Computed values

Within r²SCAN+rVV10, HfCl4 adsorbed on a full inhibitor layer of butanoic acid (bound by nPrCOOH → C4H7O2* + ½ H2; 6.3 per nm²), less one molecule per cell, on clean Ru(0001) surface (in-plane cell area 1.57 nm²) is found to have a shortest distance from the molecule's Hf to an inhibitor's C of 3.78 Å, a height of the precursor's Hf above the undisturbed layer's top heavy atom of 3.0 Å and a net Bader charge of the adsorbed molecule of 0.00 e.